BaNiGa2 [Cmcm], (001) slab, 3.5 Å thick by DFT (r2SCAN) → γ_surf 1.01 J m⁻²
CaHgO2 [R-3m], (11-20) slab, 3.6 Å thick by MACE-MPA-0+D3(BJ) (machine-learned potential) → γ_surf 0.66 J m⁻²
MgZrPdIn [F-43m] by SOGGA → average DOS within approximately ±0.4 eV of the Fermi level 0.411 states/eV per atom
Ti3Sn [Pm-3m], Cr_Sn, on 1 of 8 sublattice sites by DFT (r2SCAN) → average DOS within approximately ±0.4 eV of the Fermi level 1.236 states/eV per atom
Cs2IrCl4Br2 [I4/mmm], (100) slab, 7.4 Å thick by hybrid DFT (HSE06) → max. atomic spin moment ms 0.672 μB
CaLaPd4Ge2 [P-6m2], (11-20) slab, 8.7 Å thick by DFT (r2SCAN) → average DOS within approximately ±0.2 eV of the Fermi level 0.671 states/eV per atom
Zr2Se [P63/mmc], Te_Se, on 1 of 8 sublattice sites by MS-B86bl (remark: doubtful: it includes the strain energy of another functional's geometry) → substitutional energy 1.15 eV
ordered Cd0.25Zn0.125Hg0.625S0.75Se0.25 [P1] by MACE-MPA-0 (machine-learned potential) → transverse wave speed cT in a polycrystalline solid 1.507 km/s, θD from elastic constants 168.7 K
Rb3FeO3 [C2/m], Co_Fe, on 1 of 6 sublattice sites by DFT (r2SCAN) → M_tot per cell 1 μB, max. atomic spin moment ms 3.712 μB
Sb6SSe3Te5 [Cm], nanosheet, 2 ML by rVV10 → cleaving energy 0.42 J m⁻²
NbRh [P21/m], (010) surface, 9.1 Å film by hybrid DFT (HSE06) (remark: doubtful: it includes the strain energy of another functional's geometry) → γ_surf 2.56 J m⁻²
Ti3Hf2C2N3 [Imm2], Hf_Ti[0] (site 1 of 3), 50-site supercell by hybrid DFT (HSE06) → average DOS within approximately ±0.4 eV of the Fermi level 0.270 states/eV per atom